Calculated properties

r²SCAN+rVV10 run on Ag₃VSeS₃ (No. 160), 300 K finished: lattice thermal conductivity = 1.2 W/(m K), isotopically pure lattice thermal conductivity = 1.2 W/(m K), lattice thermal conductivity in 100 nm grains = 0.82 W/(m K), lattice thermal diffusivity = 0.86 mm²/s, isochoric heat capacity = 1.44 MJ/(m³ K), heat capacity weighted anharmonic linewidth percent of frequency = 5.4
DFT (r2SCAN) run on ZnTi(SO4)3 (R3c) (remark: signs depend on the cell's orientation) finished: ions' part of the Pockels coefficient (r13) = -3.80 pm/V, ions' part of the Pockels coefficient (r33) = 2.95 pm/V, ions' part of the Pockels coefficient (r22) = -2.22 pm/V, ions' part of the Pockels coefficient (r51) = -0.63 pm/V
r²SCAN+U+rVV10 and HSE06 run on WSe6ICl6 (P-1) finished: static dielectric constant = 10.7
DFT (r2SCAN) run on CuAlGeS4 (I-4) finished: mean phonon frequency (Cu) = 116 cm-1, mean phonon frequency (Al) = 327 cm-1, mean phonon frequency (Ge) = 207 cm-1, mean phonon frequency (S) = 267 cm-1
DFT (r2SCAN) run on YAlO₃ perovskite finished: compliances at 0 K (S11) = 4.14 1/TPa, compliances at 0 K (S22) = 3.81 1/TPa, compliances at 0 K (S33) = 3.31 1/TPa, compliances at 0 K (S12) = -1.25 1/TPa, compliances at 0 K (S13) = -0.90 1/TPa, compliances at 0 K (S23) = -1.01 1/TPa
r²SCAN+U and HSE06 run on GeMoO₄ (No. 109) finished: strongest infrared line = 470 cm-1, strongest infrared line's intensity = 1746 km/mol, total infrared intensity = 6977 km/mol, highest polar longitudinal frequency = 769 cm-1
DFT (r2SCAN) run on MgPtO₃ (No. 161) finished: rms displacement at 298 K (Mg, c) = 0.070 Å, rms displacement at 298 K (Mg, perpendicular to c) = 0.066 Å, rms displacement at 298 K (Pt, c) = 0.047 Å, rms displacement at 298 K (Pt, perpendicular to c) = 0.047 Å, rms displacement at 298 K (O, c) = 0.069 Å, rms displacement at 298 K (O, perpendicular to c) = 0.064 Å
DFT (r2SCAN) run on Li₂O₂ (No. 187) finished: vibrational free energy (50 K) = 75 meV/atom, vibrational free energy (100 K) = 74 meV/atom, vibrational free energy (200 K) = 68 meV/atom, vibrational free energy (298 K) = 56 meV/atom, vibrational free energy (600 K) = -17 meV/atom, vibrational free energy (1000 K) = -167 meV/atom